Simulation summary

formula & symmetry & functional & principal EFG component V$_{zz}$ at the La site [×10²¹ V/m²] & asymmetry parameter of the electric field gradient at La & magnitude of the La quadrupole coupling constant [MHz] & highest ν$_{NQR}$(La) [MHz] & principal EFG component V$_{zz}$ at the Fe site [×10²¹ V/m²] & asymmetry parameter of the electric field gradient at Fe \\
\hline
LaFe$_2$SiP & I4mm & DFT (r2SCAN) & -6.67 & 0.05 & 33.2 & 7.12 & 0.59 & 0.92 \\